Simulation summary

Formula, Symmetry, Method, Remark, net magnetic moment μ [μB/atom]
PrGeO, R-3m, r²SCAN+rVV10, 4f moments left out, 0.00
Sc4Ba3O9, "R-3, No. 148", HSE, -, 0.00
Ni2Fe5, "R-3m, No. 166", r²SCAN, -, 2.23
ZnCu2SiSe4, "Pmn21, No. 31", r²SCANh, -, 0.00
Al5RhPa, "P4/mmm, No. 123", r²SCAN, -, 0.00
InCu2Sm, "Fm-3m, No. 225", r²SCAN, 4f moments left out, 0.00
Cu2GeTeS2, Imm2, HSE, -, 0.00
SrAlO4B, "Ccc2, No. 37", GGA-PBEsol, -, 0.00
RhHoO3, "Pnma, No. 62", r²SCAN, 4f moments left out, 0.00
Zn2ScSbO6, R3, r²SCANh, -, 0.00
L12 InZr3, -, r²SCAN, -, 0.00
GaPtSc, "Pnma, No. 62", r²SCAN+rVV10, -, 0.00